Calculated properties

* cubic NiAl(110) on tetragonal Sr4As2O(101), coincidence cell 3: r2SCAN+rVV10 shortest distance across 2.53 Å, interface dipole 3.21 eV
* ordered Ga0.5Al0.5P (P-4m2): r2SCAN+rVV10 energy of formation -0.62 eV/atom
* cubic Ca(111) on high-temperature BaSiO3(001): r2SCAN+rVV10 shortest distance across 2.24 Å, interface dipole 1.97 eV
* vertical YOI/SnS heterostructure of monolayers: r2SCAN+rVV10 with HSE06 band edges (remark: this method failed a lab check: barrier for holes) hole barrier from the lower sheet into the upper 1.84 eV
* Fd-3m TiW(100) [bcc (100)] on I-4 BAsO4(100): r2SCAN+rVV10 (remark: this method failed a lab check: work of separation) work of separation 4.09 J/m²
* Cu(111)/Ti-ended Ti2SC(0001) interface: r2SCAN+rVV10 work of separation 4.07 J/m², work of adhesion (at most twice the metal's surface energy) 3.71 J/m², contact angle 0 degrees, spacing 2.28 Å
* Fm-3m Au(110) on Pmc21 ScAlN2(010) [wurtzite (10-10)], fit 3: r2SCAN+rVV10 with HSE06 band edges (remark: this method failed a lab check: a barrier's change between two metals on one substrate) electron barrier 2.68 eV, hole barrier 1.53 eV
* RuAl(110)–ML α-In2Se3 (tetrahedral In down) interface: r2SCAN+rVV10 (remark: the sheet didn't stay whole) unrelaxed work of separation 2.96 J/m², spacing 2.13 Å, work function of the contact 4.83 eV, change of vacuum level on adding the sheet 0.310 eV